| Formula | Space group | Case | Method | Volume [Å³ per atom] |
|---|---|---|---|---|
| In6Al2Sb3As5 | #160 | under 1 GPa pressure | r²SCAN | 29.0 |